- Sc2TeSe (#194): r²SCAN C11 117 GPa, C12 55.3 GPa, C13 59.0 GPa, C33 133 GPa, C44 67.3 GPa
- Cs2SnP2O8 (#147): r²SCAN shifted to the HSE06 gap refractive index extrapolated to infinite wavelength 1.61, ε_inf 2.60, real part of the complex refractive index at 589 nm 1.63, long-wavelength Δn 0.001, birefringence at a wavelength of 589 nm 0.001, Abbe coefficient 63
- BiRhBa (#12): r²SCAN+rVV10 calculated band gap Eg 0.00 eV
- Al3Zr5S (#193): r²SCAN orbital-resolved DOS at EF for Zr 4d (eV⁻¹ per Zr atom) 0.84, orbital-resolved DOS at EF for Al 3p (eV⁻¹ per Al atom) 0.20, orbital-resolved DOS at EF for S 3p (eV⁻¹ per S atom) 0.065
- VFe2Ni6 (C2/m): r²SCAN E_f -0.09 eV per atom
- Na4Ge2Te5 (#2): r²SCAN+rVV10 nearest-neighbour Ge–Ge distance 2.46 Å, Ge–Te nearest-neighbor distance 2.56 Å, Na–Te nearest-neighbor distance 3.13 Å
- AuSc4Se2S (P2/m): r²SCAN interband ε2 at 0.5 eV 42, interband ε2 at 0.75 eV 32, interband ε2 at 1 eV 21, interband ε2 at 1.25 eV 17, interband ε2 at 1.5 eV 15, interband ε2 at 2 eV 11
- Y6ZnSb2 (P-62m): r²SCAN+rVV10 Y–Zn nearest-neighbor distance 2.92 Å, Y–Sb nearest-neighbor distance 3.17 Å
- IrRhSr (#74): r²SCAN optical dielectric constant (real part, 633 nm) -16, optical dielectric constant (imaginary part, 633 nm) 25
- Ag4Al (I4/m): r²SCAN interband ε2 at 0.5 eV 62, interband ε2 at 0.75 eV 35, interband ε2 at 1 eV 12, interband ε2 at 1.25 eV 6.0, interband ε2 at 1.5 eV 3.6, interband ε2 at 2 eV 2.7
- AuFe2Sc8 (#12): r²SCAN E_f -0.08 eV per atom
- Mg3In2Sn (Cmmm): r²SCAN calculated band gap including spin-orbit coupling 0.00 eV
- Ag2SbTe5 (P-1): r²SCAN+rVV10 orbital-resolved DOS at EF for Ag 4d (eV⁻¹ per Ag atom) 0.013, orbital-resolved DOS at EF for Sb 5s (eV⁻¹ per Sb atom) 0.044, orbital-resolved DOS at EF for Sb 5p (eV⁻¹ per Sb atom) 0.41, orbital-resolved DOS at EF for Te 5s (eV⁻¹ per Te atom) 0.028, orbital-resolved DOS at EF for Te 5p (eV⁻¹ per Te atom) 0.35
- caesium magnesium fluoride (#221): r²SCAN main component Vzz of the EFG tensor at Cs 0.00 ×10²¹ V/m², main component Vzz of the EFG tensor at Mg 0.00 ×10²¹ V/m², main component Vzz of the EFG tensor at F 6.86 ×10²¹ V/m², EFG asymmetry (F) 0.00
- SrY2Te4 (P2/m): r²SCAN+rVV10 hole effective mass along the a axis 0.28 m_e, hole effective mass along b 0.53 m_e, effective hole mass along the ab-plane normal 1.5 m_e
- IrInCu2O6 (#15): r²SCAN ρ_calc 7.51 g/cm3